compound	system	theory	remark	ground-state QTAIM charge of Zr [e]	Zr Bader charge (core-hole state, incl. hole charge) [e]
hydroxylated monoclinic ZrO2(-111), with 4.5 bridging OH per nm²	surface Zr atom (bonded to 6 O, and to O of the adsorbate; 1.3 Å below the adsorbate-free surface's top heavy atom) beside intact adsorbed H2O, coverage 0.75 per nm²	r²SCAN on r²SCAN+rVV10 geometries	a bond of the surface opens	2.69	2.73